V_N near the Si$_3$N$_4$/GaN(1-100) interface, at a depth of 4.1 Å in amorphous Si$_3$N$_4$ from interface 2, 3-fold coordinated by Si by DFT-HSE06 (remark: one site in one model; one charge is only metastable; this method missed its lab check) -> (+1/0) charge transition level above the VBM of GaN 3.88 eV, thermodynamic transition level (+1/0), energy below the conduction band edge of GaN -0.67 eV, trap energy E$_T$ − E$_V$ for the +1/0 transition, with respect to the a-Si$_3$N$_4$ valence band 2.94 eV, E$_C$ − E$_t$ (+1/0, a-Si$_3$N$_4$) 1.51 eV, (+1/-1) charge transition level above the VBM of GaN 3.81 eV, thermodynamic transition level (+1/-1), energy below the conduction band edge of GaN -0.60 eV
aluminum nitride, scandium–hydrogen defect pair (Sc$_{Al}$–H$_{i}$), charge 0, spin 1/2, about Cs symmetry, nucleus: Al with 4 N at 1.88 to 1.90 Å, 3.95 Å from the atom with the most spin, mean of 2 alike by PBEsol on HSE06 geometries (remark: this charge is never the stable one) -> ²⁷Al nuclear quadrupole coupling constant (NQCC) 1.63 MHz, N↑ − N↓ in the atom's Voronoi cell 0.012 electrons
CF$_3$ adsorbed on the hydroxylated anatase TiO$_2$ (001) surface (4.7 terminal OH nm⁻²), coverage 0.78 per nm², reacted: split into COF2 (with O from the surface, unbound) and F (on Ti), 1 C-F bond opened by r2SCAN+rVV10 (remark: not checked against measurements; electrons probably enter the slab's conduction band, so it's sensitive to the cell and method; the real surface's reconstruction is left out; other products may be lower) -> reactive adsorption energy E$_{ads}$ vs. gas-phase adsorbate (more negative = stronger binding) -2.27 eV
amorphous In-Ga-Zn oxide (In:Ga:Zn = 1:2:1), O atom (of a hydroxyl; neighbours Ga at 1.90 Å (which has 4 O), In at 2.27 Å (6 O), In at 2.60 Å (6 O); H at 0.973 Å; 0.97 Å from the defect) at interstitial H (charge -1; as a hydroxyl; nearest metals Ga at 2.5 Å, In at 2.7 Å, In at 3.0 Å, Ga at 3.1 Å and Zn at 3.1 Å) by LAK ΔSCF on r2SCAN geometries (remark: a learned potential made the glass; it may ionize in a larger cell; metals trap two of the electrons, and in HSE06 such forms are almost never as stable as charge +1; without the cell's charged background, about 0.2 eV higher per unit of positive charge) -> O 1s XPS binding energy shift vs. the mean over O atoms in the defect-free film 1.99 eV
hexagonal silicon carbide (space group P6$_3$mc, #186), one O atom in place of C at a (4,4) stacking fault (quadruple Shockley type) on the (0001) plane, 4H structure, Zhdanov indices listed towards the silicon face, 0 charge state, its cubic site in the unfaulted crystal taken as zero by r2SCAN (VASP) (remark: not checked against measurements; a lower structure may be missing) -> relative energy of the site with local hexagonal stacking 0.9 Å from the fault midplane on the cation-face side 0.058 eV, site energy at 1.6 Å from the fault center toward the anion face (cubic stacking) -0.068 eV, segregation energy in a cubic-stacked layer 3.5 Å from the fault centre towards the cation face -0.269 eV, site energy at 4.1 Å from the fault center toward the anion face (cubic stacking) -0.263 eV, relative defect energy ΔE at a hexagonal (h) site 14.2 Å from the fault mid-plane towards the anion-polar face 0.160 eV
orthorhombic silicon carbodiimide nitride (space group Aea2, #41), rhodium substituting for silicon by DFT-HSE06 (remark: a further charge may be stable) -> highest stable charge state 1 e
tetragonal tin (space group I4$_1$/amd, #141), white-tin-type structure, (010)[100] shear, other stresses relaxed by DFT-r2SCAN -> separation of the neighboring tin atoms pulled apart most when sheared to 0% strain 3.050 Å, separation of the neighboring tin atoms pulled apart most when sheared to 1.4% strain 3.050 Å, separation of the neighboring tin atoms pulled apart most when sheared to 3.5% strain 3.051 Å, separation of the neighboring tin atoms pulled apart most when sheared to 7% strain 3.058 Å, separation of the neighboring tin atoms pulled apart most when sheared to 10.5% strain 3.067 Å, separation of the neighboring tin atoms pulled apart most when sheared to 12.2% strain 3.074 Å
single-layer α-In$_2$Se$_3$, at -1% biaxial strain, in a form with sixfold metals and the middle anion off-centre, on the polar form's lattice by DFT-r2SCAN (remark: not checked against measurements) -> total energy referenced to the polar state 30.24 meV per 5-atom cell
gas-phase reaction Zr(OtBu)4 + HF → ZrF(OtBu)3 + tBuOH by ωB97M-V//PBE0-D3(BJ) (remark: not checked against measurements; the saddle lies below the separated products; the reactants first form a complex; the barrier from the reactants' complex may be much higher) -> one-step Gibbs activation energy at 298 K and 1 bar with respect to the free reactants 3 kJ mol⁻¹
the reaction Al(CH3)2Cl* → Al(CH3)Cl* + CH3* on Al-terminated γ-TiAl(110) precovered with 7.3 Br per nm², 1.37 nm² cell by harmonic transition-state theory on RPBE//rev-vdW-DF2 (remark: the layer has a lower arrangement that the search missed; the barrier may be too high, as the path starts above the reactants' lowest state; the surface itself rearranges; may include a further rebuilding of the surface; any barrier to entering the layer is left out; may be too fast, as any rise to the separated fragments isn't counted) -> log10(reaction probability per collision from the gas) at 300 °C, site blocking by the layer ignored -17.0
rock-salt lead selenide (space group Fm-3m, #225), oxygen substituting for selenium by DFT-HSE06 (remark: this method missed its lab check) -> stable dopant charge state q (the only one) 0.00 e
nitrided SiO$_2$ on Si$_{0.75}$Ge$_{0.25}$(110) pseudomorphically strained to Si, Si atom (bonded to 1 O at 1.64 Å and 3 Si at 2.35 to 2.37 Å; bonded to the added O; 1.1 Å into the Si0.75Ge0.25 from the interface) at an N dangling bond (backed by two Si) with O in place of the N (charge 0; 0.1 Å into the amorphous SiO2 from the interface) in a stack by PBEsol ΔSCF on HSE06 geometries (remark: atoms' shifts narrowly missed their lab check; one small model of the interface; the frozen core made Si's shifts 12% too large in test molecules) -> E$_B$(Si 2p) − ⟨E$_B$⟩(Si 2p inside defect-free Si$_{0.75}$Ge$_{0.25}$) 0.64 eV, ΔE$_{init}$(Si 2p) relative to the mean binding energy inside defect-free Si$_{0.75}$Ge$_{0.25}$ 0.22 eV, Si 2p CLS, final-state term (zero at the mean line inside defect-free Si$_{0.75}$Ge$_{0.25}$) 0.42 eV